First-principles data

With r²SCAN, we obtain for the (10-2) surface of LaTa3O9 (P21/m) a valence band maximum below the vacuum level of 6.77 eV.
With r2SCAN+rVV10, we obtain for the (11-20) surface of Pt2MoP7F24 (R3m) a valence band maximum below the vacuum level of 5.86 eV.
With r²SCAN, we obtain for the (110) surface of ZnGa2SnN4 (Pmn21) a valence band maximum below the vacuum level of 5.93 eV.
Calculations on the (0 1 0) face of GaAlTe3 (Cc, monoclinic) with r2SCAN+rVV10 yield a valence band maximum below the vacuum level of 5.19 eV.
Calculations on the (1 2 0) face of CdZnSiO4 (Pnma, orthorhombic) with r²SCAN yield a valence band maximum below the vacuum level of 6.45 eV.
With r²SCAN, we obtain for the (100) surface of Y2Cu2O5 (Pnma) a valence band maximum below the vacuum level of 5.28 eV.
With r²SCAN, we obtain for the (010) surface of Zn3CrN4 (Pmn21) (no spin) a valence band maximum below the vacuum level of 5.23 eV.
Calculations on the (010) surface of Ba2PbO2(SO4) (Cmc21) with r²SCAN yield a valence band maximum below the vacuum level of 4.73 eV.
With r²SCAN, we obtain for the (0 1 0) face of Cs2W2O7 (P21/c, monoclinic) a valence band maximum below the vacuum level of 4.88 eV.
Calculations on the (1 0 0) face of CuPd(HCO3)(NO3)3 (P21, monoclinic) with r2SCAN+U+rVV10 yield a valence band maximum below the vacuum level of 6.86 eV.
With r²SCAN, we obtain for the (112) surface of CaAlBO4 (Pnma) a valence band maximum below the vacuum level of 5.49 eV.
Calculations on the (0 1 0) face of CsMoReO7 (Cmc21, orthorhombic) with r2SCAN+U+rVV10 yield a valence band maximum below the vacuum level of 7.07 eV.
Calculations on the (0 0 1) face of Cs4Mg3F10 (I4/mmm, tetragonal) with r2SCAN+rVV10 yield a valence band maximum below the vacuum level of 5.87 eV.
Calculations on the (0 1 1) face of NaLa2SbO6 (P21/c, monoclinic) with r²SCAN yield a valence band maximum below the vacuum level of 4.49 eV.
With r²SCAN, we obtain for the (2 0 1) face of Cd2InO2(BO3) (Pbam, orthorhombic) a valence band maximum below the vacuum level of 5.96 eV.
Calculations on the (1 0 0) face of Pb2CuBS4 (I-4, tetragonal) with r²SCAN yield a valence band maximum below the vacuum level of 5.12 eV.